DFT results

## alpha-Al₂O₃, arsenic substitutional on aluminum, charge -3, spin 1/2, about C1 symmetry, nucleus: Al with 6 O at 1.83 to 1.98 Å, 4.56 Å from the atom with the most spin
r²SCAN on HSE06 geometries results
remark: this charge is never the stable one; the isotropic part lacks core polarization
isotropic ²⁷Al hyperfine coupling a: 25.1 MHz
axial ²⁷Al hyperfine coupling b (A∥ = a + 2b): 1.35 MHz